Computed values

Task: estimate the PBE0-D3(BJ)//ωB97X-D3(BJ) result for the gas-phase dissociative ionization e⁻ + W(C2H4)(CO)5 → W(C2H4)(CO)4 + CO⁺ + 2 e⁻ (remark: not checked against measurements).
Answer: thermochemical onset at 0 K 15.65 eV

Q: What does B3LYP-D4/C-PCM give for the intermediate in the aqueous oxidation of the Si-Ge bond of Si(GeH3)(OH)2-GeH3 (a cluster model of SiGe) by H2O2 with HF (3 further explicit waters, etchant at 1 mol/L, its parts already together, multistep oxidation; at this point: adduct)?
A: The Si–Ge(leaving group) distance is 2.401 angstrom.

Task: estimate the hybrid DFT (HSE06) result for the Co interstitial in monoclinic HfO2 in P21/c (total magnetic moment 1 μB for q = 0 and 0 μB for q = -1).
Answer: transition level ε(0/1−) measured from the VBM 5.13 eV and transition level ε(0/1−) measured down from the CBM 0.59 eV

Q: What does DFT (r2SCAN) give for Ca incorporated on the Ga sublattice in hexagonal GaN (in the q = -1 charge state)?
A: The on-site spring constant k_min of calcium in the most compliant direction is 13.3 eV/Å², the on-site force constant of Ca along the intermediate principal axis is 15.6 eV/Å² and the largest eigenvalue of the on-site force-constant matrix of Ca is 15.6 eV/Å².

Task: estimate the DFT (PBEsol) result for Si substituting for Rh at the Σ5 (310)[001] symmetric tilt grain boundary in CsCl-type RhAl (one solute atom per 0.84 nm²) (remark: not checked against measurements; the solute relaxes over 1 Å off that site).
Answer: min E_seg vs. substitutional solute in bulk RhAl (E_seg < 0: segregation favored) -2.39 eV

Q: What does r2SCAN+rVV10 give for the reaction Si-H + H2O → Si-OH + H2 of one molecule with one Si-H bond in a-SiN:H ([H] = 20 at.%, cell composition Si44N62H26) (for one representative 1.48 Å bond, attacked Si with Si–H 1.48 Å and Si–N 1.74, 1.75 and 1.78 Å, leaving H bonded to 1 Si) (remark: not checked against measurements; the glass is a bond-switching model)?
A: The E(pre-reaction complex) − E(empty glass) − E(free molecule) is -0.71 eV.

Task: estimate the RPBE//r2SCAN+rVV10 result for 2,2,6,6-tetramethyl-3,5-heptanedione (enol) adsorbed on bare Mo(110) (1.54 nm² cell) (remark: not checked against measurements).
Answer: adsorption energy of the intact molecule, negative when bound 0.09 eV

Q: What does HSE06 on r2SCAN geometries give for an O atom (neighbours Ga at 1.84 Å (which has 5 O), Zn at 1.89 Å (4 O), Zn at 1.90 Å (3 O); 2.58 Å from the defect) at an O vacancy holding two H (charge +1; as two H on metals; the missing O was bonded to 2 Ga and 2 Zn; nearest metals Ga at 2.0 Å, Zn at 2.0 Å, Zn at 2.3 Å, Ga at 2.4 Å and Ga at 3.3 Å) in amorphous Ga-Zn-O with Ga:Zn = 5:1 (remark: a learned potential made the glass; this form is never the stable one in HSE06)?
A: The local s spin magnetization inside the PAW sphere is 0.003 electrons and the p-projected spin density integrated over the atomic PAW sphere is 0.074 electrons.

Task: estimate the DFT (r2SCAN) result for an In atom (bonded to 5 O; 3.59 Å from the defect) at interstitial H (charge -1; as a hydroxyl; nearest metals Zn at 2.3 Å, Zn at 2.6 Å, In at 2.9 Å, In at 3.0 Å and In at 3.3 Å) in amorphous InGaZnO4 with a low mass density of 5.24 g cm⁻³ (remark: not checked against measurements; a learned potential made the glass; metals trap two of the electrons, and in HSE06 such forms are almost never as stable as charge +1; without the cell's charged background, about 0.2 eV higher per unit of positive charge; with the core hole its sign may differ).
Answer: initial-state In 1s binding energy relative to the average for indium in the defect-free film 0.29 eV and initial-state chemical shift of the In 1s XPS binding energy from the same atom's defect-free value -0.04 eV

Task: estimate the HSE06-D3(BJ)//r2SCAN+rVV10 result for H2O adsorbed on a full inhibitor layer of acetic acid (bound by AcOH + NH2* → C2H3O2* + NH3; 4.3 per nm²) on amorphous Si3N4 with 4.3 NH2 and 4.3 NH per nm² (1.16 nm² cell) (remark: r2SCAN+rVV10 missed its lab check on layers' densities and losses; one patch of a glass that a learned potential made; the slab has a lower form).
Answer: adsorption energy of the intact molecule, negative when bound -0.57 eV

Q: What does optB88-vdW//rev-vdW-DF2 give for Al(acac) adsorbed on Al-terminated θ-CuAl2(001) (acac: acetylacetonate) (remark: the same calculation in rev-vdW-DF2 missed its lab check; the surface itself rearranges)?
A: The ΔE_form (ref. Al(s), CH4(g), H2O(g), H2(g)) is 2.53 eV.

Task: estimate the DFT (r2SCAN) result for interstitial F at the Σ7 (321)[-111] symmetric tilt grain boundary in CsCl-type RuAl (most favorable segregation site, 1 solute per 1.00 nm²).
Answer: d_min(F-Al) at the F solute 1.91 angstrom, d_min(F-Ru) at the F solute 2.19 angstrom, net atomic charge of the F solute (Bader) -0.95 e and Voronoi volume of the F solute 11.7 Å^3

Q: What does BEEF-vdW on rev-vdW-DF2 geometries give for an ordered monolayer of the thiol C18H38S (R-SH → RS* + ½ H2, R = octadecyl) on bare Ir(111) (5.24 molecules per nm², 1 per cell) (remark: not checked against measurements)?
A: The φ (uncoated substrate) is 5.72 eV.

Task: estimate the r2SCAN on HSE06 geometries result for a defect pair of the O vacancy and C incorporated on the O sublattice in monoclinic ZrO2 (charge -1, spin 1/2, on the O site with 4 Zr at a mean 2.21 Å and the O site with 3 Zr at a mean 2.09 Å, about C1 symmetry, nucleus: Zr with 6 O at 2.10 to 2.30 Å and 1 C at 2.19 Å, 6.19 Å from the atom with the most spin).
Answer: net spin within the atom's Voronoi cell 0.016 electrons

Q: What does DFT (r2SCAN) give for K on an interstitial site at the Shockley partial with a 30° angle between Burgers vector and dislocation line in Si in Fd-3m (Burgers vector 1/6⟨112⟩, line along ⟨110⟩, glide plane (111), core structure: glide set, with its core atoms paired along the line, one defect per 15.4 Å of line) (remark: not checked against measurements)?
A: The +1/-1 charge-state transition energy in the bulk crystal, away from the dislocation, referenced to the bulk valence band edge is 0.56 eV.

Task: estimate the r2SCAN with HSE06 band edges result for interstitial Cu in HfZrO4 in P21 (an ordered alloy, in the growth that favours it most, with chemical potentials relative to the elements of 0 eV for Cu) (remark: a lower state may be missing; not checked against measurements).
Answer: formation energy at the VBM for charge state +3 -2.41 eV, formation energy at the VBM for charge state +2 -1.65 eV, formation energy at the VBM for charge state +1 0.42 eV, formation energy at the VBM for charge state 0 5.19 eV, formation energy at the VBM for charge state -1 9.38 eV and ΔHf (EF = E_VBM + Eg/2) 3.27 eV

Q: What does rev-vdW-DF2 give for the surface reaction Al(CH3CH(CH2)CH3)2(Me-amd)(ads) → Al(CH3CH(CH2)CH3)2(ads) + Me-amd(ads) on Al3Sc(111) with Al/Sc termination (Me-amd: N,N'-dimethylacetamidinate) (remark: this method missed its lab check)?
A: The transition-state energy relative to the adsorbed reactant is 0.22 eV and the TS energy vs. gas-phase reactant is -1.37 eV.

Q: What does DFT (r2SCAN) give for interstitial H in amorphous Ga-Zn oxide (Ga:Zn = 1:1) (charge -1, with H bonded to Zn at 1.60 Å, Zn at 1.82 Å, and 2.43 Å from the nearest O) (remark: a learned potential made the glass; this method's wavenumbers just missed their lab check)?
A: The frequency of the highest harmonic H mode is 1687 cm-1 and the Bader charge on H is -0.41 e.

Q: What does r2SCAN+rVV10 on rescaled rev-vdW-DF2 geometries give for substitutional Ru at a lattice site 4.0 Å below the ferromagnetic Co(0001) surface (remark: the same calculation in rev-vdW-DF2 missed its lab check on pure metals)?
A: The energy to replace one cobalt atom with ruthenium, using solid ruthenium and ferromagnetic solid cobalt as reservoirs is 0.65 eV.

Q: What does DFT (PBEsol) give for W in Im-3m?
A: The a-axis length is 3.1544 angstrom.
In experiments on W (Im-3m), a = 3.165 Å (bcc, 298 K).

Task: estimate the rev-vdW-DF2 result for an ordered monolayer of the phosphonic acid C10H6F17O3P (R-PO(OH)2 → RPO3H* + H*, R = 1H,1H,2H,2H-perfluorodecyl, H* on a surface anion) on bare monoclinic WO3(001) (1.84 molecules per nm², 1 per cell) (remark: not checked against measurements; protons moved, so the layer isn't quite the equation's product).
Answer: SAM formation energy per molecule vs the unfunctionalized surface and gas-phase precursor (negative if exothermic) -2.66 eV and area-normalized reaction energy with respect to the uncoated substrate and the vapor (negative values favorable) -4.9 eV/nm²

Q: What does LDA on r2SCAN geometries give for slip by 1/2[1-10] on (111) in BAs in F-43m (in the glide set) (remark: not checked against measurements)?
A: The unstable stacking-fault energy, also relaxed sideways is 2448 mJ/m².

Task: estimate the LC-ωPBE-D3(BJ)/SMD//B3LYP-D4 result for the aqueous HF + H3O⁺ etch step on SiN_x (cage cluster Si4(NH)6, Si-N bond broken at corner SiH-NH, other corners H-passivated) (3 extra explicit H2O, [preassociated etchant] = 1 M, associative mechanism) (remark: this method missed its lab check; in ωB97M-V/SMD the path only runs downhill; ωB97M-V's Si-N barriers are far below those from measured etch rates).
Answer: Gibbs energy of activation at 25 °C taken as the largest increase from the reactants or any preceding minimum 1.5 kJ/mol and decadic logarithm of the Eyring–Polanyi rate per bond in s⁻¹ at 25 °C with the pre-formed etchant complex at 1 mol dm⁻³ 12.5

Q: What does ωB97M-V//ωB97X-D3(BJ) give for the gas-phase ion-pair formation e⁻ + GaCl2(OtBu) → GaCl2⁻ + OtBu⁺ (rearranged) + e⁻ (remark: not checked against measurements)?
A: The thermochemical onset at 0 K is 6.43 eV.

Q: What does scalar-relativistic r2SCAN give for a free pair of neutral copper and yttrium atoms (lowest-lying electronic state obtained)?
A: The energy of the highest occupied orbital at an internuclear distance of 2 Å is -3.25 eV and the energy of the highest occupied orbital at an internuclear distance of 2.2 Å is -3.54 eV.

Q: What does optB88-vdW//rev-vdW-DF2 give for the reaction Ir(acac)(CO)2(g) + [Al(N(CH3)2)3]2(g) → IrAl(s) + Al(N(CH3)2)2(acac)(g) + 2 HN(CH3)2(g) + 2 CH3NCH2(g) + 2 CO(g) (acac: acetylacetonate) (remark: this method missed its lab check, putting depositions too far uphill)?
A: The electronic energy of reaction is 3.01 eV, the reaction Gibbs energy at 200 °C with all gaseous species at partial pressures of 1 bar is -1.28 eV, the reaction Gibbs energy at 300 °C with all gaseous species at partial pressures of 1 bar is -2.10 eV and the reaction Gibbs energy at 400 °C with all gaseous species at partial pressures of 1 bar is -2.91 eV.

Q: What does optB88-vdW//r2SCAN+rVV10 give for (1-ethyl-1,4-cyclohexadiene)(ethylbenzene)ruthenium adsorbed on Cu2O(100) with 5.6 bridging OH per nm² (a model of copper's native oxide) (1.43 nm² cell) (remark: not checked against measurements; crowded by its periodic images)?
A: The adsorption energy of the intact molecule, negative when bound is -1.23 eV.

Q: What does RPBE//rev-vdW-DF2 give for the H-transfer step from adsorbed CH3CH(CH3)OH to the Ru(0001) surface, CH3CH(CH3)OH* → CH3C(CH3)OH* + H*?
A: The transition-state energy relative to the adsorbed reactant is 1.16 eV and the TS energy vs. gas-phase reactant is 1.14 eV.

Q: What does DFT (LDA) give for a 3-layer stack of H-MoTe2 in AbA BcB CaC stacking (anion positions in capital letters, lowest atomic plane first) (remark: not checked against measurements)?
A: The interlayer spacing between layers 1 and 2 from the bottom (nearest atomic planes) is 3.333 angstrom and the interlayer spacing between layers 2 and 3 from the bottom (nearest atomic planes) is 3.334 angstrom.

Task: estimate the DFT (r2SCAN) result for gadolinium-doped ZrO2 in the polar Pca2_1 phase, Gd on 6.25% of cation sites with compensating V_O on 1.56% of O sites ((111) film, biaxial strain ε = -2%, one quasi-random cation arrangement in a Zr30Gd2O63 cell) (remark: not checked against measurements; the polar phase is strongly distorted; 4f levels left out).
Answer: theoretical energy band gap (counting any defect levels) 4.22 eV

Task: estimate the HSE06 ΔSCF on r2SCAN geometries result for an In atom (with a share of the trapped electrons; neighbours O at 2.08, 2.15, 2.25 and 2.36 Å; nearest metal In at 2.91 Å; 1.89 Å from the defect) at an O vacancy (charge 0; the missing O was bonded to 2 In, 1 Ga and 1 Zn; nearest metals In at 1.8 Å, In at 1.9 Å, Ga at 2.2 Å, Zn at 2.5 Å and Ga at 3.6 Å) in amorphous In-Ga-Zn oxide (In:Ga:Zn = 1:3:2) (remark: not checked against measurements; a learned potential made the glass).
Answer: In 3d core-level shift (CLS) from the mean In binding energy in the pristine film -0.45 eV

Task: estimate the r2SCAN+rVV10//rev-vdW-DF2 result for the reaction 1/2 Co2(CO)8(g) + 4 SiH2I2(g) → CoSi2(s) + 2 SiI4(g) + 4 CO(g) + 4 H2(g) (remark: this method missed its lab check, putting depositions too far uphill).
Answer: electronic energy of reaction 1.67 eV, reaction Gibbs energy at 200 °C with all gaseous species at partial pressures of 1 bar -1.67 eV, reaction Gibbs energy at 300 °C with all gaseous species at partial pressures of 1 bar -2.29 eV and reaction Gibbs energy at 400 °C with all gaseous species at partial pressures of 1 bar -2.92 eV